Calculated properties

compound, space group, system, method, remark, result
reaction Mo(PhMe)2(g) + 28/3 O3(g) → Mo(s) + 14 CO2(g) + 8 H2(g), -, -, rev-vdW-DF2, "this method missed its lab check, putting depositions too far uphill", "ΔEel for the reaction -67.51 eV; Gibbs reaction energy at 200 °C, all gases at 1 bar each -75.58 eV; Gibbs reaction energy at 300 °C, all gases at 1 bar each -77.06 eV; Gibbs reaction energy at 400 °C, all gases at 1 bar each -78.54 eV"
cubic ZnS, -, "Vac_{Zn}–Hᵢ complex, in its lowest form at each charge", HSE06, not checked against measurements, "change in defect formation energy at -1.5% volumetric strain under hydrostatic deformation, charge state -1, Fermi level at the VBM -36 meV; change in defect formation energy at +1.5% volumetric strain under hydrostatic deformation, charge state -1, Fermi level at the VBM 21 meV; formation energy shift for q = -1 at EF = EV under -2% in-plane biaxial strain on (001), energetically preferred orientation -110 meV; formation energy shift for q = -1 at EF = EV under +2% in-plane biaxial strain on (001), energetically preferred orientation -85 meV; change in defect formation energy at -1% strain under uniaxial stress along [110] for charge state -1, most favorable orientation, Fermi level at the VBM -60 meV; change in defect formation energy at +1% strain under uniaxial stress along [110] for charge state -1, most favorable orientation, Fermi level at the VBM -27 meV"
wurtzite GaN co-doped with Ca (25% of cation sites) and Sn (25% of cation sites), -, "stress-free, one quasi-random Ga24Ca12Sn12N48 cell, single domain", r²SCAN+rVV10, "not checked against measurements; the gap is narrow, which makes responses unsure", "piezoelectric coefficient e33 1.27 C m⁻²; piezoelectric coefficient e31 -0.53 C m⁻²; piezoelectric coefficient e15 -0.35 C m⁻²; piezoelectric modulus e31,f of a laterally clamped film -1.11 C m⁻²"
amorphous InGaZnO4, -, "O atom (bonded to 1 In, 1 Ga and 1 Zn; 3.45 Å from the defect) at an O vacancy (charge +2; the missing O was bonded to 1 Ga and 2 Zn; nearest metals Zn at 2.6 Å, Zn at 2.8 Å, Zn at 2.9 Å, Ga at 2.9 Å and Ga at 3.5 Å)", r2SCAN, such values missed their lab check; a learned potential made the glass, ¹⁷O quadrupole coupling C_Q (eQV_zz/h) 4.48 MHz; asymmetry ηQ of the quadrupole coupling tensor 0.40
neutral Mg atom interacting with a neutral P atom in vacuum, -, "lowest electronic state found, head-on collision, by centre-of-mass energy", scalar-relativistic LDA, not checked against measurements, r_min at 1 eV 1.811 Å; r_min at 3 eV 1.680 Å; r_min at 10 eV 1.436 Å; r_min at 30 eV 1.121 Å; r_min at 100 eV 0.812 Å; r_min at 300 eV 0.595 Å
a-Ti₇₂Si₁₈N₁₀, -, "melt-quenched, atoms at rest", r²SCAN + Kubo-Greenwood on PBEsol geometries, this method missed its lab check on glasses; a learned potential made the glass, ρ0 201 μΩ·cm
the gas-phase dissociative ionization e⁻ + HfOCl2 → HfCl2 + O⁺ + 2 e⁻, -, -, PBE0-D3(BJ)//ωB97X-D3(BJ), not checked against measurements, thermochemical threshold at 0 K 20.99 eV
"CO₂ adsorbed on Si₀.₅Ge₀.₅(100) with OH on the Si and H on the Ge of each dimer, on alternate sides of the row", -, "coverage 0.82 per nm², reacted: 1 of its O on 1 Si, its C on 1 Ge, inserted into a surface bond, and in the surface 1 Ge-Si bond opened", rev-vdW-DF2//r²SCAN+rVV10, not checked against measurements; one random arrangement of the alloy; other products may be lower, reactive adsorption energy E_ads vs. gas-phase adsorbate (more negative = stronger binding) -0.55 eV
bond scission of adsorbed BHCl₂ that gives BHCl* and Cl* on rhodium (211), -, -, harmonic transition-state theory on optB88-vdW//rev-vdW-DF2, the same calculation in rev-vdW-DF2 missed its lab check on barriers, "log10 of the forward rate constant in s⁻¹ at 200 °C 11.2; log10 of the forward rate constant in s⁻¹ at 300 °C 11.5; log10 of the forward rate constant in s⁻¹ at 400 °C 11.7; common logarithm of the rate constant of the back reaction in s⁻¹ per site, at 300 °C and unit coverages 2.9; base-10 logarithm of the reactive sticking coefficient at 300 °C 0.0"
bare siloxane-terminated α-quartz SiO₂(0001), -, "reaction H2O → OH* + H* (dissociative adsorption), 1.44 nm² cell", r²SCAN+rVV10, -, ZPE correction to E_ads (before reaction) 0.04 eV
H-passivated Si(110) surface with one H bonded to each top-layer Si, -, "band of the umbrella of CH3 bonded to Si (3 modes per cell) at the reacting site after the step Si-H* + SiMe3(NMe2) → Si-SiMe3* + HNMe2, 1.3 nm² cell", PBEsol, "not checked against measurements; the product may have lower forms; rough, from few k-points", sum of the two in-plane components of the infrared intensity per cell 33 km/mol
WSi₂, "I4/mmm, tetragonal", "Ti in solid solution, rich limits set by the pure elements or spontaneous vacancies, ignoring other compounds", PBEsol on r²SCAN geometries, not checked against measurements; may not be converged with the cell's size; this route is in doubt, "Q_int (equilibrium, W-rich, from the most stable site) 7.99 eV; Q_int (equilibrium, Si-rich, from the most stable site) 9.33 eV"
Cl on O's site in amorphous In-Ga oxide (In:Ga = 1:5), -, "charge +1, as a chloride ion, with Cl bonded to Ga at 2.33 Å, Ga at 2.36 Å, Ga at 2.62 Å", r2SCAN, a learned potential made the glass, "ω_max of the defect (harmonic, host fixed) 305 cm⁻¹; Bader partial charge on that chlorine -0.61 e"
gaseous PtS2, -, name: platinum disulfide, ωB97M-V//ωB97X-D3(BJ), spin-contaminated, relative electronic energy of the triplet (singlet = 0) 0.47 eV
bilayer 3R-WSe₂ with stacking sequence AbA-BcB from bottom to top, -, "under a vertical pressure of 0.5 GPa, sites lettered from the bottom, anions in capitals", r²SCAN+rVV10, not checked against measurements, calculated energy gap 1.50 eV
Ga DB backed by three N atoms near the interface of SiO₂ with the polar faces of GaN, -, "0.7 Å into the GaN from interface 1, the Ga face, (0001), of GaN against SiO2, total charge 0, reaction: Ga• + H2 → Ga-H + H", r2SCAN, "one path at one site in one model; the released atom ends up bonded, not free; not checked against measurements", "ETS − EIS 0.81 eV; Ea,rev 0.23 eV; energy of the final state relative to the initial state 0.59 eV"